Task: estimate the r2SCAN result for TiTaSi3C5 [P3m1].
Answer: D_calc 5.300 g cm⁻³, mean nearest-neighbor separation 1.928 Å, cell parameter a 3.183 Å, unit-cell parameter c 13.33 Å and average Ta-site bond length (4 nearest neighbors) 2.056 Å

Q: What does GW (G₀W₀@r²SCAN) give for MgZrF6 [No. 225]?
A: The calculated band gap is 11.44 eV.

Q: What does HSE12s give for SrHg2Ga2 [No. 139]?
A: The frequency of the lowest Γ-point optical mode (negative values denote imaginary frequencies) is 25.40 cm-1.

Q: What does r2SCAN give for CdAg3 [No. 187]?
A: The D_calc is 10.01 g cm⁻³, the mean nearest-neighbor separation is 2.904 Å, the cell parameter a is 2.970 Å, the unit-cell parameter c is 9.473 Å and the average Cd-site bond length (12 nearest neighbors) is 2.967 Å.

Q: What does LDA give for Ba2SrSO6 [No. 225]?
A: The formation energy from the elements is -2.58 eV atom⁻¹.

Task: estimate the SCAN result for Mo3Rh2Co [No. 187].
Answer: net spin moment 0.17 Bohr magnetons per atom

Q: What does GW (G₀W₀@HSE06) give for Li2BeSi [No. 216]?
A: The calculated minimum direct band gap is 1.581 eV.

Q: What does PBEsol give for Cs2K2BeAs2 [No. 166]?
A: The mean atomic volume is 37.8 A^3/atom.